When wet-chemical scission of the organosilicate low-k model compound Si(CH3)3–OSiH3 at its Si–O bond by HF2⁻ plus NH4⁺ in aqueous medium (3 further explicit waters, etchant at 1 mol/L, its parts already together, direct path with no adduct) is calculated with r2SCAN-D4/SMD//B3LYP-D4 (remark: this method missed its lab check), the activation free energy at 25 °C (largest rise from the reactants or any earlier minimum) is 77.1 kJ mol⁻¹ and the log10 of the pseudo-first-order Eyring rate constant per bond in s⁻¹ at 25 °C and 1 mol/L preassociated etchant is -0.7.

When the aqueous cleavage of the Si-Si bond of SiH-Si under the dimer of a nine-atom cage cut from Si(100) and capped with H (a cluster model of silicon) by F⁻ (3 further explicit waters, etchant at 1 mol/L, direct path with no adduct) is calculated with r2SCAN-D4/SMD//B3LYP-D4 (remark: this method missed its lab check), the activation free energy at 25 °C (largest rise from the reactants or any earlier minimum) is 106.0 kJ mol⁻¹ and the base-10 logarithm of the per-bond Eyring rate in s⁻¹ at 25 °C and an etchant concentration of 1 mol L⁻¹ is -5.8.

When the aqueous cleavage of the Si-C bond of Si(OH)3-CH2SiH3 (a cluster model of SiC or SiCO) by water (1 further explicit water, in pure water, an alternative to the lowest path found, dissociative path) is calculated with r2SCAN-D4/SMD//B3LYP-D4 (remark: this method missed its lab check; rough, as a constrained structure stands in for a saddle), the activation free energy at 25 °C (largest rise from the reactants or any earlier minimum) is 188.0 kJ mol⁻¹.

When the aqueous cleavage of the In-O bond of In(OH)2(H2O)-OSn(OH)3 (a cluster model of an oxide of In, Ga, Zn or Sn, such as IGZO or ITO) by HF (3 further explicit waters, etchant at 1 mol/L, a path on which the metal first binds the new group) is calculated with ωB97M-V/SMD//B3LYP-D4 (remark: this method missed its lab check; the metal has fewer neighbors than in many solids, so may react far more easily than its film; the metal may hold too few waters; ωB97M-V's barriers on metals are below measured ones; forms with a further bridge, which can be much lower, were left out), the activation free energy at 25 °C (largest rise from the reactants or any earlier minimum) is 49.4 kJ mol⁻¹ and the base-10 logarithm of the per-bond Eyring rate in s⁻¹ at 25 °C and an etchant concentration of 1 mol L⁻¹ is 4.1.

We ran r2SCAN-D4/SMD//B3LYP-D4 on In–P bond cleavage in InCl2(H2O)-PH2 (a cluster model of InP) by HF in aqueous solution (3 further explicit waters, etchant at 1 mol/L, a path on which the metal first binds the new group) (remark: this method missed its lab check; the metal has fewer neighbors than in many solids, so may react far more easily than its film; the metal may hold too few waters; ωB97M-V's barriers on metals are below measured ones) and found that its activation free energy at 25 °C (largest rise from the reactants or any earlier minimum) is 48.1 kJ mol⁻¹ and its base-10 logarithm of the per-bond Eyring rate in s⁻¹ at 25 °C and an etchant concentration of 1 mol L⁻¹ is 4.4.

When Ti–O bond cleavage in Ti(OH)2F-OTi(OH)3 (a cluster model of TiO2) by HCl in aqueous solution (3 further explicit waters, etchant at 1 mol/L, its parts already together, a path on which the metal first binds the new group) is calculated with ωB97M-V/C-PCM//B3LYP-D4 (remark: this method missed its lab check; the metal has fewer neighbors than in many solids, so may react far more easily than its film; the metal may hold too few waters; ωB97M-V's barriers on metals are below measured ones; forms with a further bridge, which can be much lower, were left out), the activation free energy at 25 °C (largest rise from the reactants or any earlier minimum) is 39.7 kJ mol⁻¹ and the log10 of the pseudo-first-order Eyring rate constant per bond in s⁻¹ at 25 °C and 1 mol/L preassociated etchant is 5.8.

We ran LC-ωPBE-D3(BJ)/SMD//B3LYP-D4 on Si-N bond breaking in silicon nitride (modeled by the cluster Si(OH)3-NHSiH3) by H2O with assistance from F⁻ in aqueous solution (3 further explicit waters, etchant at 1 mol/L, an alternative to the lowest path found, associative path) (remark: this method missed its lab check; ωB97M-V's Si-N barriers are far below those from measured etch rates) and found that its activation free energy at 25 °C (largest rise from the reactants or any earlier minimum) is 90.0 kJ mol⁻¹.

We ran ωB97M-V/SMD//B3LYP-D4 on Ga–As bond cleavage in GaCl2(H2O)-AsH2 (a cluster model of GaAs) by HCl in aqueous solution (3 further explicit waters, etchant at 1 mol/L, its parts already together, an alternative to the lowest path found, a path on which the metal first binds the new group) (remark: this method missed its lab check; the vibrations don't confirm a saddle; the metal has fewer neighbors than in many solids, so may react far more easily than its film; the metal may hold too few waters; ωB97M-V's barriers on metals are below measured ones) and found that its activation free energy at 25 °C (largest rise from the reactants or any earlier minimum) is 43.1 kJ mol⁻¹.

We ran r2SCAN-D4/SMD//B3LYP-D4 on the aqueous-phase reaction of HF with Si(SiH3)(OH)F-SiH3 (Si cluster model) that breaks the Si-Si bond (3 further explicit waters, etchant at 1 mol/L, an alternative to the lowest path found, associative path) (remark: this method missed its lab check) and found that its activation free energy at 25 °C (largest rise from the reactants or any earlier minimum) is 75.0 kJ mol⁻¹.

We ran PBE0-D3(BJ)/SMD//B3LYP-D4 on HF-facilitated water attack on cluster-modeled SiO2 (Si(OH)2F-OSiH3) with Si-O bond rupture in an aqueous medium (3 further explicit waters, etchant at 1 mol/L, associative path) (remark: this method missed its lab check) and found that its activation free energy at 25 °C (largest rise from the reactants or any earlier minimum) is 66.7 kJ mol⁻¹ and its base-10 logarithm of the per-bond Eyring rate in s⁻¹ at 25 °C and an etchant concentration of 1 mol L⁻¹ is 1.1.

When acid hydrolysis of the Si–Ge bond in the SiGe cluster model Si(GeH3)(OH)2-GeH3 by aqueous H3O⁺ (3 further explicit waters, etchant at 1 mol/L, direct path with no adduct) is calculated with LC-ωPBE-D3(BJ)/SMD//B3LYP-D4 (remark: this method missed its lab check; probably too high, as the hydronium must stay beside the bond; ωB97M-V's barriers for Ge and SiGe are far above those from measured etch rates), the activation free energy at 25 °C (largest rise from the reactants or any earlier minimum) is 139.6 kJ mol⁻¹ and the base-10 logarithm of the per-bond Eyring rate in s⁻¹ at 25 °C and an etchant concentration of 1 mol L⁻¹ is -11.7.

We ran ωB97M-V/SMD//B3LYP-D4 on the cleavage of the Si–O bond by H2O2 (O–O bond retained) in water for the Si(OSiH3)2(OH)-OSiH3 cluster model of SiO2 (3 further explicit waters, etchant at 1 mol/L, an alternative to the lowest path found, associative path) (remark: this method missed its lab check) and found that its activation free energy at 25 °C (largest rise from the reactants or any earlier minimum) is 88.2 kJ mol⁻¹.

When the aqueous cleavage of the Si-Si bond of SiH2(OH)-SiH2PH2 (a cluster model of phosphorus-doped silicon) by F⁻ (3 further explicit waters, etchant at 1 mol/L, associative path) is calculated with ωB97M-V/SMD//B3LYP-D4 (remark: this method missed its lab check), the activation free energy at 25 °C (largest rise from the reactants or any earlier minimum) is 49.5 kJ mol⁻¹, the base-10 logarithm of the per-bond Eyring rate in s⁻¹ at 25 °C and an etchant concentration of 1 mol L⁻¹ is 4.1 and the dilute-limit log k at 25 °C (k = second-order Eyring rate constant per bond in M⁻¹ s⁻¹) is 4.1.

When nucleophilic cleavage of the Ge–H bond in GeH(GeH3)2–H (a cluster model for Ge) by the F⁻ anion in aqueous media (2 further explicit waters, etchant at 1 mol/L, direct path with no adduct) is calculated with r2SCAN-D4/SMD//B3LYP-D4 (remark: this method missed its lab check; ωB97M-V's barriers for Ge and SiGe are far above those from measured etch rates), the activation free energy at 25 °C (largest rise from the reactants or any earlier minimum) is 147.8 kJ mol⁻¹ and the base-10 logarithm of the per-bond Eyring rate in s⁻¹ at 25 °C and an etchant concentration of 1 mol L⁻¹ is -13.1.

We ran ωB97M-V/SMD//B3LYP-D4 on the aqueous cleavage of the Si-C bond of Si(CH2SiH3)2F-CH2SiH3 (a cluster model of SiC or SiCO) by HF2⁻ (3 further explicit waters, etchant at 1 mol/L, an alternative to the lowest path found, associative path) (remark: this method missed its lab check) and found that its activation free energy at 25 °C (largest rise from the reactants or any earlier minimum) is 154.1 kJ mol⁻¹.

When the aqueous cleavage of the Si-N bond of Si(NHSiH3)2(NH2)-NHSiH3 (a cluster model of silicon nitride) by water (helped by H3PO4) (3 further explicit waters, etchant at 1 mol/L, associative path) is calculated with ωB97M-V/C-PCM//B3LYP-D4 (remark: this method missed its lab check; probably overstates the barrier, as another protonated group would leave first; another path, with a much lower barrier, may be taken instead; ωB97M-V's Si-N barriers are far below those from measured etch rates), the ΔG‡ at 25 °C (maximum rise in G from the reactants or any prior on- or off-path minimum) is 50.3 kJ mol⁻¹ and the base-10 logarithm of the per-bond Eyring rate in s⁻¹ at 25 °C and an etchant concentration of 1 mol L⁻¹ is 4.0.

When the aqueous cleavage of the Y-O bond of Y(OH)2(H2O)-OY(OH)2(H2O) (a cluster model of Y2O3) by H2O2 (keeping its O-O bond) (3 further explicit waters, etchant at 1 mol/L, a path on which the metal first binds the new group) is calculated with ωB97M-V/SMD//B3LYP-D4 (remark: this method missed its lab check; the metal has fewer neighbors than in many solids, so may react far more easily than its film; the metal may hold too few waters; ωB97M-V's barriers on metals are below measured ones; forms with a further bridge, which can be much lower, were left out), the activation free energy at 25 °C (largest rise from the reactants or any earlier minimum) is 51.7 kJ mol⁻¹ and the base-10 logarithm of the per-bond Eyring rate in s⁻¹ at 25 °C and an etchant concentration of 1 mol L⁻¹ is 3.7.

When the aqueous cleavage of the In-O bond of In(OH)2(H2O)-OIn(OH)2(H2O) (a cluster model of In2O3) by acetic acid (3 further explicit waters, etchant at 1 mol/L, an alternative to the lowest path found, a path on which the metal first binds the new group) is calculated with r2SCAN-D4/SMD//B3LYP-D4 (remark: this method missed its lab check; the metal has fewer neighbors than in many solids, so may react far more easily than its film; the metal may hold too few waters; ωB97M-V's barriers on metals are below measured ones; forms with a further bridge, which can be much lower, were left out), the activation free energy at 25 °C (largest rise from the reactants or any earlier minimum) is 47.2 kJ mol⁻¹.

We ran ωB97M-V/SMD//B3LYP-D4 on the reaction SiF3-OSi(CH3)3 + HF2⁻ (aqueous Si–O cleavage, cluster model for silylated oxides or low-k films) (3 further explicit waters, etchant at 1 mol/L, an alternative to the lowest path found, associative path) (remark: this method missed its lab check; rough, as a constrained structure stands in for a saddle) and found that its activation free energy at 25 °C (largest rise from the reactants or any earlier minimum) is 30.1 kJ mol⁻¹.

When the aqueous cleavage of the Ge-H bond of GeH(GeH3)2-H (a cluster model of germanium) by H3PO4 (3 further explicit waters, etchant at 1 mol/L, direct path with no adduct) is calculated with r2SCAN-D4/SMD//B3LYP-D4 (remark: this method missed its lab check; ωB97M-V's barriers for Ge and SiGe are far above those from measured etch rates), the activation free energy at 25 °C (largest rise from the reactants or any earlier minimum) is 137.1 kJ mol⁻¹ and the base-10 logarithm of the per-bond Eyring rate in s⁻¹ at 25 °C and an etchant concentration of 1 mol L⁻¹ is -11.2.

We ran ωB97M-V/SMD//B3LYP-D4 on H2PO4⁻-mediated Ge–O bond scission in the GeO2 model cluster Ge(OH)3-OGe(OH)3 in water (3 further explicit waters, etchant at 1 mol/L, an alternative to the lowest path found, associative path) (remark: this method missed its lab check) and found that its activation free energy at 25 °C (largest rise from the reactants or any earlier minimum) is 39.7 kJ mol⁻¹.

We ran r2SCAN-D4/SMD//B3LYP-D4 on H2F3⁻-induced rupture of the Si–Si bond in the model silicon cluster SiH3-SiH3 in water (3 further explicit waters, etchant at 1 mol/L, associative path) (remark: this method missed its lab check) and found that its activation free energy at 25 °C (largest rise from the reactants or any earlier minimum) is 86.3 kJ mol⁻¹ and its base-10 logarithm of the per-bond Eyring rate in s⁻¹ at 25 °C and an etchant concentration of 1 mol L⁻¹ is -2.3.

When the aqueous cleavage of the Ge-Si bond of Ge(OSiH3)(SiH3)2-SiH3 (a cluster model of SiGe under its native oxide) by water (3 further explicit waters, in pure water, direct path with no adduct) is calculated with ωB97M-V/C-PCM//B3LYP-D4 (remark: this method missed its lab check; ωB97M-V's barriers for Ge and SiGe are far above those from measured etch rates), the activation free energy at 25 °C (largest rise from the reactants or any earlier minimum) is 171.8 kJ mol⁻¹ and the base-10 logarithm of the per-bond Eyring rate (s⁻¹) in neat water at 25 °C is -17.3.

We ran r2SCAN-D4/SMD//B3LYP-D4 on the cleavage of the Y–O bond by H2O2 (O–O bond retained) in water for the Y(OH)F(H2O)-OY(OH)2(H2O) cluster model of Y2O3 (3 further explicit waters, etchant at 1 mol/L, an alternative to the lowest path found, a path on which the metal first binds the new group) (remark: this method missed its lab check; the metal has fewer neighbors than in many solids, so may react far more easily than its film; the metal may hold too few waters; ωB97M-V's barriers on metals are below measured ones; forms with a further bridge, which can be much lower, were left out) and found that its activation free energy at 25 °C (largest rise from the reactants or any earlier minimum) is 36.9 kJ mol⁻¹.

When the cleavage of the Si-Si bond in the Si model cluster Si(SiH3)(OH)2-SiH3 by HO2⁻ in aqueous solution with retention of the anion's O-O bond (3 further explicit waters, etchant at 1 mol/L, an alternative to the lowest path found, associative path) is calculated with ωB97M-V/SMD//B3LYP-D4 (remark: this method missed its lab check), the activation free energy at 25 °C (largest rise from the reactants or any earlier minimum) is 26.9 kJ mol⁻¹.

We ran ωB97M-V/C-PCM//B3LYP-D4 on Si–N bond cleavage by aqueous HF2⁻ in the silicon nitride cluster model SiF3-NHSi(OH)3 (3 further explicit waters, etchant at 1 mol/L, associative path) (remark: this method missed its lab check; ωB97M-V's Si-N barriers are far below those from measured etch rates) and found that its activation free energy at 25 °C (largest rise from the reactants or any earlier minimum) is 29.7 kJ mol⁻¹ and its base-10 logarithm of the per-bond Eyring rate in s⁻¹ at 25 °C and an etchant concentration of 1 mol L⁻¹ is 7.6.

When Si–O bond cleavage in Si(OH)3-OSiH3 (SiO2 cluster model) by HF with H3PO4 in aqueous solution (3 further explicit waters, etchant at 1 mol/L, its parts already together, associative path) is calculated with r2SCAN-D4/SMD//B3LYP-D4 (remark: this method missed its lab check), the activation free energy at 25 °C (largest rise from the reactants or any earlier minimum) is 43.0 kJ mol⁻¹ and the log10 of the pseudo-first-order Eyring rate constant per bond in s⁻¹ at 25 °C and 1 mol/L preassociated etchant is 5.3.

When Ga–N bond cleavage in GaCl2(H2O)-NH2 (a cluster model of GaN) by HBr in aqueous solution (3 further explicit waters, etchant at 1 mol/L, its parts already together, a path on which the metal first binds the new group) is calculated with ωB97M-V/SMD//B3LYP-D4 (remark: this method missed its lab check; the metal has fewer neighbors than in many solids, so may react far more easily than its film; the metal may hold too few waters; ωB97M-V's barriers on metals are below measured ones), the activation free energy at 25 °C (largest rise from the reactants or any earlier minimum) is 50.9 kJ mol⁻¹ and the log10 of the pseudo-first-order Eyring rate constant per bond in s⁻¹ at 25 °C and 1 mol/L preassociated etchant is 3.9.

We ran LC-ωPBE-D3(BJ)/SMD//B3LYP-D4 on the reaction of aqueous HF plus H3O⁺ that breaks the Zr–N bond in a Zr(OH)3-NHZr(OH)3 cluster representing the oxidized surface of zirconium nitride (3 further explicit waters, etchant at 1 mol/L, its parts already together, a path on which the metal first binds the new group) (remark: this method missed its lab check; rough, as its top isn't a saddle; the metal has fewer neighbors than in many solids, so may react far more easily than its film; the metal may hold too few waters; ωB97M-V's barriers on metals are below measured ones; forms with a further bridge, which can be much lower, were left out) and found that its activation free energy at 25 °C (largest rise from the reactants or any earlier minimum) is 58.8 kJ mol⁻¹ and its log10 of the pseudo-first-order Eyring rate constant per bond in s⁻¹ at 25 °C and 1 mol/L preassociated etchant is 2.5.

When Si–O bond cleavage in Si(OSiH3)F2-OSiH3 (a cluster model of SiO2) by NH3 in aqueous solution (3 further explicit waters, etchant at 1 mol/L, associative path) is calculated with r2SCAN-D4/SMD//B3LYP-D4 (remark: this method missed its lab check), the ΔG‡ at 25 °C (maximum rise in G from the reactants or any prior on- or off-path minimum) is 68.9 kJ mol⁻¹ and the base-10 logarithm of the per-bond Eyring rate in s⁻¹ at 25 °C and an etchant concentration of 1 mol L⁻¹ is 0.7.

When the aqueous cleavage of the Si-Si bond of Si(AsH2)(SiH3)(OH)-SiH3 (a cluster model of silicon with arsenic) by HF (3 further explicit waters, etchant at 1 mol/L, an alternative to the lowest path found, associative path) is calculated with ωB97M-V/C-PCM//B3LYP-D4 (remark: this method missed its lab check), the activation free energy at 25 °C (largest rise from the reactants or any earlier minimum) is 110.1 kJ mol⁻¹.

When the Ge–Si bond-breaking reaction of the SiGe model cluster GeH2(SiH3)-SiH3 with HO2⁻ (O–O bond retained) in water (3 further explicit waters, etchant at 1 mol/L, direct path with no adduct) is calculated with LC-ωPBE-D3(BJ)/SMD//B3LYP-D4 (remark: this method missed its lab check; rough, as its top isn't a saddle; ωB97M-V's barriers for Ge and SiGe are far above those from measured etch rates), the activation free energy at 25 °C (largest rise from the reactants or any earlier minimum) is 135.6 kJ mol⁻¹ and the base-10 logarithm of the per-bond Eyring rate in s⁻¹ at 25 °C and an etchant concentration of 1 mol L⁻¹ is -11.0.